## tetragonal polymorph of Hf0.5Zr0.5O2 (P42/nmc) with 6.25% of its cation sites taken by Y and 6.25% by Ta, clamped to the polar phase's (001) plane at 0% biaxial strain, in its own lowest orientation, one quasi-random Hf14Zr14Y2Ta2O64 cell
r2SCAN+rVV10 results
mean Z* of Y: 4.00 e
mean Z* of Hf: 5.30 e
mean Z* of Zr: 5.40 e
mean Z* of Ta: 6.16 e
mean Z* of O: -2.66 e

## monoclinic HfO2, space group P21/c, with Y on 12.5% and Nb on 12.5% of cation sites, stress-free, one quasi-random Hf24Y4Nb4O64 cell
r2SCAN+rVV10 results
mean Z* of Y: 3.93 e
mean Z* of Hf: 5.20 e
mean Z* of Nb: 6.18 e
mean Z* of O: -2.58 e

## Y-doped tetragonal ZrO2 (P42/nmc, 12.5% cation substitution, 3.12% of O sites vacant for charge compensation) with dopants sequentially filling adjacent cation planes perpendicular to the b axis of the polar phase, stress-free, Zr28Y4O62 cell
r2SCAN+rVV10 results
remark: the tetragonal cell is distorted, and is tetragonal only on average
mean Z* of Y: 4.02 e
mean Z* of Zr: 5.35 e
mean Z* of O: -2.68 e

## tetragonal ZrO2 (P42/nmc) whose cation sites are 12.5% Y and 6.25% Ti and whose O sites are 3.12% vacant for charge compensation, stress-free, one quasi-random Zr26Y4Ti2O62 cell
r2SCAN+rVV10 results
remark: the tetragonal cell is distorted, and is tetragonal only on average; the cell is held, and may deform if free
mean Z* of Y: 3.99 e
mean Z* of Zr: 5.42 e
mean Z* of Ti: 5.12 e
mean Z* of O: -2.69 e